First-principles data

a single Ru adatom on one pseudomorphic layer of Ir grown on Cu(111) was studied in r²SCAN+rVV10 (remark: functionals disagree on its spin; the added element's arrangement is assumed), where its distance to the nearest Ir atom (at the easiest hop's saddle) equals 2.41 Å, its height above the clean surface's outermost atom (at the easiest hop's saddle) equals 2.13 Å, its Bader charge (at the easiest hop's saddle) equals 0.35 e and its magnitude of its Hirshfeld spin moment (at the easiest hop's saddle) equals 1.80 μB.
Within r²SCAN+rVV10, one adsorbed W atom on a (111)-oriented Ir substrate compressed by 3% along both in-plane directions is found to have a distance to the nearest Ir atom (at the easiest hop's saddle) of 2.30 Å, a height above the clean surface's outermost atom (at the easiest hop's saddle) of 1.83 Å, a Bader charge (at the easiest hop's saddle) of 0.84 e and a magnitude of its Hirshfeld spin moment (at the easiest hop's saddle) of 0.00 μB.